First-principles data

Within DFT-HSE06, tetragonal Cs3ReO4 in No. 121 is found to have a calculated Eg^dir of 3.309 eV.
The (100) surface of DyAgTe2 in P-421m (3.5 Å film) was studied in DFT-PBEsol, where its average DOS within approximately ±0.2 eV of the Fermi level equals 1.763 states/eV per atom, its DOS spin polarization near EF equals -77.08 % and its maximum local spin moment equals 4.570 Bohr magnetons.
Within DFT-r2SCAN, orthorhombic TaRh2 in No. 63 is found to have an average DOS within approximately ±0.2 eV of the Fermi level of 0.619 states/eV per atom.
Within DFT-PBEsol, the (001) surface of SrPo in Fm-3m (13.5 Å film) is found to have an ionization potential of 4.41 eV.
Within DFT-r2SCAN, rhombohedral Ti4Ir3 in No. 148 is found to have a calculated electronic band gap of 0.00 eV.
A (11-20) slab of trigonal ordered In0.25Al0.75P0.5Sb0.5 in No. 156 (10.4-Å-thick slab) was studied in DFT-HSE06, where its ionization potential equals 5.34 eV.
Within PBEsol+SOC, a (100) slab of orthorhombic uranium boron carbide in No. 63 (7.2-Å-thick slab) is found to have an electron work function of 3.49 eV.
Within r2SCAN+D3(BJ)-ATM, a sheet of Hf3S2SeTe3 in Cm (1 layer) is found to have a cleaving energy of 0.25 J m⁻².
Within HISS, a (10-10) slab of hexagonal Ti2InN in No. 194 (10.6-Å-thick slab) is found to have an average DOS within approximately ±0.2 eV of the Fermi level of 0.537 states/eV per atom.
Neutral antisite S on the Te sublattice (next to 3 Bi) in rhombohedral Ge2Bi2STe4 in No. 160 (36-atom cell, chemical potentials of the pure elements) was studied in mBEEF (remark: doubtful: it includes the strain energy of another functional's geometry), where its ΔEf equals -0.13 eV.
Within mBEEF, neutral antisite Mg on the Au sublattice (next to 6 Au, 1 Ga and 7 Mg) in monoclinic Mg5Au6Ga in No. 12 (24 atoms per supercell) (remark: doubtful) is found to have an average DOS within approximately ±0.4 eV of the Fermi level of 0.308 states/eV per atom.
Within DFT-PBEsol, tetragonal CrNi4 in No. 87 is found to have a V/N of 10.4 Å3/atom.